compound	symmetry	case	functional	smallest nearest-neighbour separation between molybdenum atoms [Å]	d_min(Mo–Si) [Å]	smallest nearest-neighbour separation between silicon atoms [Å]
MoSi2 (molybdenum disilicide)	I4/mmm, #139	randomly distributed Mo_Si substitutional defects, 3.2 per 100 lattice sites, or 5% of the Si sites	PBEsol	2.28	2.41	2.50